Mg2Si5N8 (P21) was studied in r2SCAN meta-GGA, where its B0 equals 135 GPa.

ScTi3N4 (Cmmm) was studied in DFT-LDA, where its shear modulus equals 205 GPa and its tensile modulus equals 499 GPa.

A neutral Sn vacancy in NiAuSn2 (P-3m1) (Sn-rich) was studied in r2SCAN meta-GGA, where its defect formation energy equals 1.88 eV.

Within r2SCAN meta-GGA, TiTa₂Se₄ (C2/m) is found to have an enthalpy of formation of -1.03 eV per atom.